- Mg(NO3)3 (Cc): r²SCAN mean Bader charge (Mg) 1.79 e, mean Bader charge (N) 0.95 e, mean Bader charge (O) -0.52 e
- Ba2CdGa7 (P-4m2): r²SCAN mean Bader charge (Ba) 1.21 e, mean Bader charge (Cd) -0.17 e, mean Bader charge (Ga) -0.32 e
- Na3HfF7 (Cm): r²SCAN mean Bader charge (Na) 0.91 e, mean Bader charge (Hf) 2.91 e, mean Bader charge (F) -0.81 e
- V8Al3 (C2/m): r²SCAN mean Bader charge (V) 0.04 e, mean Bader charge (Al) -0.10 e
- GdMgZn2 (Fm-3m): r²SCAN mean Bader charge (Gd) 1.26 e, mean Bader charge (Mg) 1.50 e, mean Bader charge (Zn) -1.38 e
- Mn2PdPt (I4/mmm): r²SCAN mean Bader charge (Mn) 0.88 e, mean Bader charge (Pd) -0.60 e, mean Bader charge (Pt) -1.15 e
- Pb4AlSb3O13 (R3m): r²SCAN mean Bader charge (Pb) 1.39 e, mean Bader charge (Al) 2.60 e, mean Bader charge (Sb) 3.10 e, mean Bader charge (O) -1.34 e
- K3Cu2Br2Cl5 (I4/mmm): r2SCAN+U+rVV10 mean Bader charge (K) 0.87 e, mean Bader charge (Cu) 0.92 e, mean Bader charge (Br) -0.64 e, mean Bader charge (Cl) -0.63 e
- AgScTe2 (P-421m): r2SCAN+rVV10 mean Bader charge (Ag) 0.11 e, mean Bader charge (Sc) 1.70 e, mean Bader charge (Te) -0.90 e
- AcBi2O4At (P4/mmm): r²SCAN mean Bader charge (Bi) 1.79 e, mean Bader charge (Ac) 2.30 e, mean Bader charge (O) -1.32 e, mean Bader charge (At) -0.58 e
- MnFe2GaN (C2/m): r²SCAN mean Bader charge (Mn) 0.75 e, mean Bader charge (Fe) 0.54 e, mean Bader charge (Ga) -0.27 e, mean Bader charge (N) -1.55 e
- Sr4AgSn8 (Pmm2): r²SCAN mean Bader charge (Sr) 1.38 e, mean Bader charge (Ag) -0.64 e, mean Bader charge (Sn) -0.61 e
- Ba2CaMg3Sn4 (P-4m2): r²SCAN mean Bader charge (Ba) 1.25 e, mean Bader charge (Ca) 1.31 e, mean Bader charge (Mg) 1.39 e, mean Bader charge (Sn) -1.99 e
- ordered ScSb0.75P0.25 (Cmmm): r²SCAN mean Bader charge (Sc) 1.61 e, mean Bader charge (Sb) -1.54 e, mean Bader charge (P) -1.82 e
- Ni12Zn3Ga (P4/mmm): r²SCAN mean Bader charge (Ni) -0.12 e, mean Bader charge (Zn) 0.32 e, mean Bader charge (Ga) 0.46 e
- Sr3Rh4As4 (I-43m): r²SCAN mean Bader charge (Sr) 1.38 e, mean Bader charge (Rh) -0.49 e, mean Bader charge (As) -0.54 e